Calculated properties

r²SCAN gives Rh2Pt7 in P-31m, #162 a largest atomic magnetic moment of 1.08 Bohr magnetons, a μ_0M of 0.43 T, an abs(P(E_F)) of 1 % and an energy gain of the FM state over the most stable alternative spin configuration of 14 meV per magnetic atom. r²SCAN gives Hf2TaMn3 in P63/mmc a calculated band gap E_g of 0.00 eV. r²SCAN gives GdNi7O12 in Im-3, #204 an E_f of -1.39 eV per atom. r²SCAN predicts that Mn3FeAl4 in P4/mmm has a B_0 of 107 GPa. r²SCAN predicts that the (111) surface of Tb2Ni2In in Cmmm (slab: large) has an E_ad of Cl using r²SCAN of -2.54 eV, a r²SCAN adsorption energy of OH of -2.03 eV and an E_ads(Cl) − E_ads(OH) (r²SCAN) of -0.514 eV. r2SCAN+rVV10 predicts that a neutral Ru vacancy (VRu) in Th4Ru7Sb6 in Im-3m, #229 (Ru-rich growth conditions) has an E_f of 0.76 eV. r²SCAN gives Ti5CO2N2 in R-3m an atomic volume of 9.8 Å³ per atom. r²SCAN predicts that La3Cu3Zn in Cmcm, #63 has a magnetization M of 0.00 Bohr magnetons per atom. r²SCAN predicts that the (100) surface of TaGe in P213 has a surface formation energy of 2.01 J/m². G0W0 with spin-orbit coupling gives Ca2CdS3 in Fdd2 a calculated band gap E_g of 4.30 eV. r²SCAN predicts that the Zr2Cu2In (100) surface in P4_2/mnm, #136 has a surface formation energy of 2.00 J/m². BEEF-vdW, on RPBE's structures predicts that the GdCd2Sn (001) surface in P4/mmm, #123 has an adsorption energy ΔE_H calculated with the BEEF-vdW functional of 0.12 eV.